Crystal; Symmetry; Theory; Result
Mg2CrRh3; Cmmm; r2SCAN meta-GGA; maximum spin moment within an atomic sphere 2.57 Bohr magnetons
TlCr5S8; C2/m; r2SCAN meta-GGA; maximum spin moment within an atomic sphere 2.73 Bohr magnetons
MgMnP2O7; P-1; r²SCAN+U; maximum spin moment within an atomic sphere 4.22 Bohr magnetons
La2MgCo2; Immm; r2SCAN meta-GGA; maximum spin moment within an atomic sphere 1.41 Bohr magnetons
Y5Ag3; P4/mmm; r2SCAN meta-GGA; maximum spin moment within an atomic sphere 0.28 Bohr magnetons
CaLaCrTiO6; Pc; r²SCAN+U; "maximum spin moment within an atomic sphere 2.37 Bohr magnetons; mean spin splitting ⟨ΔEs⟩ of the filled bands (topmost 1 eV) 0.013 eV; avg. spin splitting (CBM to CBM + 1 eV) 0.014 eV; energy of the lowest competing magnetic order relative to the lowest altermagnetic order -0.1 meV per magnetic atom"
Mo3Mn3B8; Pmm2; r2SCAN meta-GGA; maximum spin moment within an atomic sphere 2.48 Bohr magnetons
LaFeCuSi2; I-4m2; r2SCAN meta-GGA; maximum spin moment within an atomic sphere 2.45 Bohr magnetons